First-principles data

tetragonal Ba4InO (I4_1/a, no. 88) by DFT (r2SCAN) → Fermi-level density of states 0.65 per eV per atom
orthorhombic Ti2PdN (Cmcm, no. 63) by DFT (r2SCAN) → Fermi-level density of states 0.48 per eV per atom
tetragonal Ba2AgZn4Al3 (P-4m2, no. 115) by DFT (r2SCAN) → Fermi-level density of states 0.40 per eV per atom
tetragonal AcPtAl4Si2 (P4/mmm, no. 123) by DFT (r2SCAN) → Fermi-level density of states 0.26 per eV per atom
ScPdGa (P63/mmc) by DFT (r2SCAN) → Fermi-level density of states 0.40 per eV per atom
orthorhombic Sr2Mg5In5 (Pmmm, no. 47) by DFT (r2SCAN) → Fermi-level density of states 0.38 per eV per atom
orthorhombic Ba6P3O (Cmc2_1, no. 36) by r2SCAN+rVV10 → Fermi-level density of states 0.24 per eV per atom
orthorhombic Sr3Mg4Ag4 (Immm, no. 71) by DFT (r2SCAN) → Fermi-level density of states 0.50 per eV per atom
monoclinic AuSn (P2_1/m, no. 11) by DFT (r2SCAN) → Fermi-level density of states 0.40 per eV per atom
tetragonal NbPt2Zn (P4/mmm, no. 123) by DFT (r2SCAN) → Fermi-level density of states 0.32 per eV per atom
tetragonal Ba2Zn4GaSi3 (P-4m2, no. 115) by DFT (r2SCAN) → Fermi-level density of states 0.26 per eV per atom
tetragonal BaPt2GaGe (P4/nmm, no. 129) by DFT (r2SCAN) → Fermi-level density of states 0.62 per eV per atom